aqueous-phase reaction of H2O with Si(SiH$_{3}$)(OH)$_{2}$-SiH$_{3}$ (Si cluster model) that breaks the Si-Si bond, adduct-free direct route in pure H₂O, 2 explicit waters in addition to the reactants / PBE0-D3(BJ)/SMD//B3LYP-D4 (remark: this method missed its lab check) / ΔG of the reactant complex vs. separated reactants (25 °C): 4.5 kJ mol⁻¹ / G$_{rel}$ of the first TS (Si-O forming, Si-Si breaking) at 25 °C, referenced to the free reactants: 96.1 kJ mol⁻¹ / Gibbs energy with respect to the infinitely separated reactants of the intermediate with the bond cleaved and a new group attached to the centre at 25 °C: 83.1 kJ mol⁻¹ / ΔG‡(TS2, H transfer) measured from the separated reactants at 25 °C: 84.9 kJ mol⁻¹ / Gibbs energy ΔG of the post-reactive complex relative to the reactants at infinite separation (25 °C): -79.5 kJ mol⁻¹
amorphous In-Ga-Zn oxide (In:Ga:Zn = 3:2:1), O atom (bonded to 3 In and 1 Zn; 2.55 Å from the defect) at an O vacancy with one H 2.8 Å away (charge -1; as H on metal; the missing O was bonded to 4 In; the metals nearest to the vacant site are In at 1.7 Å, In at 2.0 Å, In at 2.2 Å, In at 2.4 Å and Ga at 3.4 Å) / r²SCAN (remark: not checked against measurements; a learned potential made the glass; it may ionize in a larger cell; metals trap two of the electrons, and in HSE06 such forms are almost never as stable as charge +1; without the cell's charged background, about 0.2 eV higher per unit of positive charge; with the core hole its sign may differ) / initial-state O 1s binding energy relative to the average for oxygen in the defect-free film: -0.21 eV / O 1s binding energy shift in the initial-state approximation, relative to the same atom without the defect: -0.01 eV
α-Al$_{2}$O$_{3}$ in R$\bar{3}$c, C–vacancy defect pair (C$_\text{Al}$–V$_\text{O}$), total spin moment of 0 μB in the +3 charge state and 1 μB in the +2 charge state, with a metastable structure in the +3 charge state / r²SCAN (remark: one charge is never the lowest (negative U); such energies were too low in their lab check) / vertical emission energy for recombination of a conduction band electron with the defect in charge state +3: 2.63 eV / E$_{abs}$ for electron photoemission to the conduction band from q = +2 (vertical): 6.94 eV / vertical transition energy for radiative hole capture, initial charge state +2: 0.21 eV / optical ionization energy (vertical) for hole detrapping from charge +3: 4.52 eV
F at an interstitial site near the interface between (001)-oriented silicon and its SiO$_{2}$ overlayer in model 2, 1.3 Å deep in the Si from interface 1, bonds to 2 Si at charge +1 vs. 1 Si at charge -1 / HSE (remark: one site in one model; a metastable level; includes a wider rearrangement of the stack; the defect moves or rebonds away from this site; this method missed its lab check; includes rebonding) / optical (vertical) transition level ε$_{opt}$(0→+1) above the valence band edge of Si: -0.08 eV / structural relaxation energy after vertical charging, q = 0 to q = +1: 0.76 eV / mass-weighted atomic displacement on charge capture or emission, ΔQ (+1/0): 13.6 amu^½ Å
wurtzite GaN, In–Mg defect pair (In$_\text{Ga}$–Mg$_\text{Ga}$), charge 0, spin 1/2, about C1 symmetry, nucleus: Ga with 4 N at 1.91 to 1.96 Å, 1.91 Å from the atom with the most spin, the 3rd highest in isotropic coupling's size of 3 such / PBEsol on HSE06 geometries (remark: may not be the lowest state of this charge; the cell is far too small for this state; not a gapped ground state in this method; sensitive to the k-mesh) / C$_{Q}$(⁶⁹Ga): -9.17 MHz / atomic spin population (Voronoi partitioning): 0.000 electrons
GaAs in F$\bar{4}$3m, Cu on the Ga sublattice at the As-terminated core of the Frank partial dislocation of vacancy character, b = 1/3⟨111⟩, line direction ⟨110⟩, stacking fault on (111), lowest-energy core structure found, one defect per 16.0 Å of dislocation line / r²SCAN (remark: this method missed its lab check in Si) / E$_{b}$ to the dislocation (E$_{b}$ > 0 attractive), E$_{F}$ − E$_{VBM}$ = 0.09 eV: 1.40 eV / E$_{b}$ to the dislocation (E$_{b}$ > 0 attractive), E$_{F}$ − E$_{VBM}$ = 0.85 eV: 0.63 eV
Cl on O's site in amorphous Ga-Zn oxide (Ga:Zn = 2:1), at an O site originally bonded to Ga at 1.82 Å, Ga at 1.84 Å, Zn at 1.95 Å / HSE06 (relaxed in HSE06) (remark: a learned potential made the glass; not checked against measurements; one site in one model) / incorporation energy of ½Cl$_{2}$ into the O vacancy (initial charge 0, final charge +1, Fermi energy at the CBM, negative if exothermic): -1.05 eV / incorporation energy of ½Cl$_{2}$ into the O vacancy (initial charge +2, final charge +1, Fermi energy at the CBM, negative if exothermic): -2.25 eV
Ge(100)-(2×1) with one OH and one H per dimer, all OH on the same side of the dimer row, reaction O-H* + InMe3 → O-InMe2* + CH4 (first ligand exchange), periodic surface cell, 1.28 nm² / rev-vdW-DF2//r2SCAN+rVV10 (remark: not checked against measurements) / adsorption energy before reaction (negative if bound): -0.89 eV / reaction energy from separated reactants to separated products: -1.61 eV / energy change from separated reactants to products still adsorbed on the surface: -1.78 eV / desorption energy of the gas-phase product: 0.17 eV
bare m-ZrO$_{2}$($\bar{1}$11), band of the rock of CH3 bonded to N (mixed with the antisymmetric N-C stretch of CH3 bonded to N; the 3rd highest in wavenumber of 3 such; one mode per cell) at the reacting site after the step SiMe3(NMe2) → SiMe3* + NMe2*, supercell cross-section 1.3 nm² / GGA-PBEsol (remark: not checked against measurements; the product may have lower forms) / out-of-plane IR intensity per cell: 0.2 km/mol
the aqueous cleavage of the Si-O bond of SiH2(SiH3)-OH (a cluster model of silicon) by water (helped by H3PO4), 3 further explicit waters, etchant at 1 mol/L, associative path / PBE0-D3(BJ)/SMD//B3LYP-D4 (remark: this method missed its lab check; in ωB97M-V/SMD it lies below a neighboring minimum, so is no barrier from that side) / Gibbs free energy difference ΔG at 25 °C of transition state 1 (Si-O formation accompanied by H transfer) with respect to the sum of the isolated reactants: 52.1 kJ mol⁻¹
B-substituted Si site at the coincidence heterointerface of Si-terminated CoSi$_{2}$(111) with body-centered cubic Ta(110), 1 solute per 1.22 nm², 5:8 surface unit cell match, twist angle 24.7°, Ta strain 0.5% and -1.5% / r²SCAN (remark: this method missed its lab check; an idealized interface, with no sites tried inside the Ta; the conductor would break within itself first) / Rice-Wang strengthening energy per solute atom (positive = strengthening, negative = embrittling), solute remaining on the Ta surface: 0.88 eV / solute-induced change in work of separation, with the solute on the Ta side after fracture: 0.12 J/m^2
amorphous SiO2 with 4.1 OH per nm², band of the Si-O stretch of OH bonded to Si (mixed with the bend of OH bonded to Si; the highest in wavenumber of 3 such; one mode per cell) at the reacting site after the step O-H* + HfCl4 → O-HfCl3* + HCl, 1.5 nm² cell / rev-vdW-DF2 (remark: not checked against measurements; one small patch, and a learned potential made the glass; the product may have lower forms) / out-of-plane IR intensity per cell: 60 km/mol
GeH(OH)$_{2}$–SiH$_{3}$ + H2O (aqueous Ge–Si cleavage assisted by H$_{3}$PO$_{4}$, SiGe cluster model), 3 extra explicit H2O, [etchant] = 1 M, direct route, no adduct / ωB97M-V/C-PCM//B3LYP-D4 (remark: this method missed its lab check; the change with temperature is unreliable; ωB97M-V's barriers for Ge and SiGe are far above those from measured etch rates) / base-10 logarithm of the per-bond Eyring rate in s⁻¹ at 80 °C and an etchant concentration of 1 mol L⁻¹: -15.6 / base-10 logarithm of the per-bond Eyring rate in s⁻¹ at 160 °C and an etchant concentration of 1 mol L⁻¹: -12.3
Y at the Σ13 (431)[$\bar{1}$11] symmetric tilt grain boundary in bcc Mo, 1 solute atom per 1.01 nm² / r²SCAN (remark: only its sign was checked against measurements) / Rice-Wang change in work of separation per solute atom, solute left in its as-cleaved position (negative if embrittling): -1.04 eV / change in work of separation per unit area (solute left in its as-cleaved position): -0.16 J/m^2
P-doped Σ19(331)[1$\bar{1}$0] symmetric tilt GB of fcc Cu, 1 solute atom per 1.11 nm² / GGA-PBEsol (remark: only its sign in r2SCAN was checked against measurements) / solute-induced change in the work of separation per solute atom in the Rice-Wang model, lowest-energy site on either fracture surface (negative = embrittling): -0.78 eV
IrCl₃(ads) → IrCl₂(ads) + Cl(ads) on Si-terminated IrSi(011), axes b < a < c, at an I precoverage of 8.3 nm⁻², in-plane cell area 1.57 nm² / harmonic transition-state theory on optB88-vdW//rev-vdW-DF2 (remark: the same calculation in rev-vdW-DF2 missed its lab check on clean surfaces' barriers; the layer rearranges into a higher form than its reference, and a lower one may exist; any barrier to entering the layer is left out; only an estimate, as no saddle converged; may be too fast, as any rise to the separated fragments isn't counted) / common logarithm of the reaction probability per surface collision from the gas phase at 300 °C, layer blocking not included: 0.0
beta-Si$_{3}$N$_{4}$ in P6$_{3}$/m, Mg–Mg defect pair (Mg$_\text{Si}$–Mg$_\text{Si}$), minimum-energy configuration at every charge state / r²SCAN (remark: the pair may not be bound; not checked against measurements) / (2-/3-) defect level above the top of the valence band: 1.49 eV / pressure coefficient of the (-2/-3) charge transition level with respect to the valence band edge: 27 meV/GPa / pressure coefficient of E$_{C}$ − ε(-2/-3): -13 meV/GPa
clean Ta(110) surface, Si atom (in SiH3; bonded to 3 H, and to 3 Ta of the surface; one of 2 alike) of the adsorbed product of the step Si2H6 → SiH3* + SiH3*, adsorption density 0.81 nm⁻² / r2SCAN ΔSCF on r2SCAN+rVV10 geometries (remark: not checked against measurements; the product may have lower forms) / Si 2p3/2 CLS (reference: Si bonded to 3 H and Si in Si$_{2}$H$_{6}$ gas, adsorbate-free surface WF added): -2.27 eV / initial-state part of the Si 2p3/2 XPS chemical shift relative to silicon with 3 H and one Si as bonded neighbors in Si$_{2}$H$_{6}$ vapor (work function of the surface before adsorption added): 0.91 eV / core-hole relaxation part of the work-function-corrected ΔE$_{B}$(Si 2p3/2) w.r.t. Si attached to 3 H and Si in gas-phase Si$_{2}$H$_{6}$ (adsorbate-free surface's φ added): -3.18 eV
hydroxylated ZnO(10$\bar{1}$0) surface of wurtzite with 3.0 terminal OH, 3.0 bridging OH and 3.0 H$_{2}$O molecules per nm², N atom (in C4H12NSi; bonded to 2 C and Si) of the adsorbed product of the step O-H* + SiH2(NEt2)2 → O-SiH2(NEt2)* + HNEt2, adsorption density 0.75 nm⁻² / r2SCAN ΔSCF on r2SCAN+rVV10 geometries (remark: its lab check passed, but had no case like this; the product may have lower forms) / E$_{B}$(N 1s) (adsorbate-free surface E$_{vac}$ = 0, calibrated to one experimental line): 402.72 eV
rock-salt MgO, N–Ti defect pair (N$_\text{O}$–Ti$_\text{Mg}$), charge state +1 / r²SCAN (remark: such values missed their lab check, which had only other elements) / mean initial-state Mg 2p binding energy shift of 4 atoms at 2.4 Å from the defect centre, relative to the pristine crystal: 0.34 eV / initial-state Mg 2p core-level binding energy shift relative to the pristine crystal for an atom 3.1 Å from the defect center: 0.34 eV / mean initial-state Mg 2p binding energy shift of 3 atoms at 3.2 Å from the defect centre, relative to the pristine crystal: 0.49 eV
Ir(111)-(2×2) with 0.25 ML of O in fcc sites, Sn atom (bonded to 4 Cl, and to Ir of the surface) of intact adsorbed SnCl4, adsorption density 0.98 nm⁻² / r2SCAN on r2SCAN+rVV10 geometries (remark: at best metastable, as a reacted form is lower) / ground-state Bader charge of Sn: 1.72 e / final-state Bader charge of Sn, including the core-hole charge: 1.73 e / Bader electrons gained by the adsorbate upon core-hole creation (overestimates the charge transfer): 0.90
amorphous Ga-Zn oxide (Ga:Zn = 5:1), H atom (of a hydroxyl; nearest O at 0.988 and 2.84 Å; its O has Ga at 1.87 Å (which has 4 O), Ga at 1.91 Å (4 O); H at 1.53 Å) at two interstitial H from a split H2 (charge 0; as one H on metal and a hydroxyl; the metals nearest to either H are Ga at 1.6 Å, Ga at 2.4 Å, Ga at 2.5 Å, Zn at 2.8 Å and Ga at 3.0 Å) / HSE06 on r2SCAN geometries (remark: such values missed their lab check, which had only other elements; a learned potential made the glass) / quadrupolar coupling C_Q(²H): 0.235 MHz / asymmetry parameter η of the electric field gradient tensor: 0.12
polar o-ZrO$_{2}$ co-doped on the cation sublattice with Sr (3.12%) and Nb (6.25%), stress-free, one SQS (Zr$_{29}$Nb$_{2}$SrO$_{64}$), homogeneous switching, polar layers become spacers and spacers become polar / DFT-LDA (remark: the same calculation in r2SCAN+rVV10 missed its lab check; real films switch at far lower fields) / intrinsic E$_{c}$ from the steepest slope of the path (forward): 9.5 MV/cm / intrinsic coercive field from the maximum slope of the switching path, backward: 9.3 MV/cm
MFM capacitor at V = 0 (film: Pca21 Hf$_{0.5}$Zr$_{0.5}$O$_{2}$ (001), both electrodes: TiN (111) with Ti termination), 8 cation planes thick, ordered alloy, rock-salt TiN strained to fit the film, abrupt single-domain model, polarization counted from cubic fluorite, with 1/2 O added for each outermost cation at its top interface, at the bottom electrode / TASK on r2SCAN+rVV10 geometries (remark: the same calculation in r2SCAN+rVV10 missed its lab check; electrons in the film probably pin an interface's barrier; includes any change in the interface's bonding) / change in electron Schottky barrier height on polarization reversal (P away from minus toward the electrode): 0.59 eV
amorphous Si$_{44}$O$_{66}$ (SiOₓ, x = 1.5), reaction Si-Si + HCl → Si-Cl + H-Si of one molecule with one Si-Si bond, attack at Si bearing 3 O and 1 Si, leaving Si bearing 2 O and 2 Si at 108°, 108° and 115° to the reacting bond, one 2.38 Å bond chosen for low transition-state energy / PBE0-D3(BJ) on r2SCAN+rVV10 geometries (remark: the same calculation in r2SCAN+rVV10 missed its lab check on reaction energies; the glass is a bond-switching model) / ΔE$_{r}$ with respect to the isolated gas molecule and the empty glass host (exothermic if < 0): -0.82 eV
Si(100)-(2×1)-H phase with all dimers doubly occupied as H–Si–Si–H, band of the antisymmetric Si-O stretch of O bonded to C and Si (mixed with the O-C stretch of CH3 bonded to O; one mode per cell) at the reacting site after the step Si-H* + Si(nPr)(OMe)3 → Si-Si(nPr)(OMe)2* + MeOH, supercell cross-section 1.2 nm² / GGA-PBEsol (remark: the product may have lower forms) / band position (harmonic approximation): 792 cm^-1
protonolysis reaction GeH$_{4}$(g) + CH$_{3}$C(O)OH(g) → GeH$_{3}$OC(CH$_{3}$)(O)(g) + H$_{2}$(g) / transition-state theory with Eckart tunneling on CCSD(T)//ωB97X-D3(BJ) (remark: the same calculation in ωB97M-V missed its lab check on rates; its basis overbinds saddles with such heavy atoms, so the barrier is probably too low) / log10(k$_{∞}$/cm³ molecule⁻¹ s⁻¹) at 100 °C: -35.3 / log10(k$_{∞}$/cm³ molecule⁻¹ s⁻¹) at 200 °C: -30.6 / log10(k$_{∞}$/cm³ molecule⁻¹ s⁻¹) at 300 °C: -27.5 / log10(k$_{∞}$/cm³ molecule⁻¹ s⁻¹) at 400 °C: -25.3
the reaction SiH3CH3* → SiH2CH3* + H* on Ni/Si-terminated NiSi(111) precovered with 6.9 Cl per nm², 1.16 nm² cell / rev-vdW-DF2 (remark: the saddle has no imaginary mode on a rigid slab; the surface itself rearranges) / TS Si···H distance (bond cleavage): 2.10 Å / net Bader charge of the adsorbate at the transition state: -0.12 e / ZPE(TS) − ZPE(reactant state): -0.09 eV
normal near-interfacial Ge-Ge bond in a nitrided-GeO$_{2}$-on-Ge structure ((001) orientation), 1.1 Å into the Ge from interface 2, total charge 0, reaction: among the atoms of Ge-Ge + NH3, a step that breaks Ge-N, Ge-Ge and N-H and forms Ge-H, Ge-H, Ge-O and Ge-N / RPBE (remark: one path at one site in one model; an end point may not be fully relaxed; the path dips below its start; not checked against measurements) / energy difference between final and initial states, E$_{f}$ − E$_{i}$: 0.80 eV
ring-opening step cyclo[CCHCHCHCCHCHCH]* -> CHCHCCHCHCHCCH* on the Rh(100) surface / harmonic transition-state theory on optB88-vdW//rev-vdW-DF2 (remark: the same calculation in rev-vdW-DF2 missed its lab check on barriers) / lg(k$_{fwd}$/s⁻¹) at 200 °C: 5.9 / lg(k$_{fwd}$/s⁻¹) at 300 °C: 7.2 / lg(k$_{fwd}$/s⁻¹) at 400 °C: 8.2 / log10 of the reverse rate constant in s⁻¹ at 300 °C: -4.4
RhSi growth on the Si-terminated (011) surface of MnP-type RhSi (lattice parameters b < a < c) by thermal ALD with [RhCl(PF₃)₂]2 first and SiH₂Cl₂ second, doses: 10 Pa for 2 s then 100 Pa for 10 s, with 5 s purges / a mean-field microkinetic model on RPBE//rev-vdW-DF2 (worse than guessing on published processes) (remark: this model missed its lab check; growth from the precursor alone may be false; some by-products' volatility is assumed; saturation is unsure, as dense layers rebuild the surface; no growth of RhSi, with solid Rh2P favoured; that may be false, as this functional puts deposition too far uphill) / net per-cycle Rh growth at 200 °C: 0.12 atoms/nm² / net per-cycle Si growth at 200 °C: 0.071 atoms/nm²
a-In-Zn-O (cation ratio In:Zn = 1:2), O atom (bonded to 1 In and 3 Zn at 1.90 to 2.35 Å), melt-quench model no. 5, without defects / r2SCAN with semicore states (remark: such values missed their lab check; a learned potential made the glass) / C_Q (e²qQ/h) of ¹⁷O: -1.25 MHz